DFT results

1. low-density a-InGaZnO4 (ρ = 5.53 g/cm³), O atom (bonded to 2 In, 1 Ga and 1 Zn; 3.56 Å from the defect) at an O vacancy (charge +2; the missing O was bonded to 3 In and 1 Ga; nearest metals In at 1.7 Å, Ga at 2.5 Å, In at 2.5 Å, In at 2.6 Å and Zn at 3.0 Å): HSE06 on r2SCAN geometries (remark: such values missed their lab check; a learned potential made the glass; includes a lasting rearrangement of the glass) ¹⁷O quadrupole coupling constant (C_Q) 1.95 MHz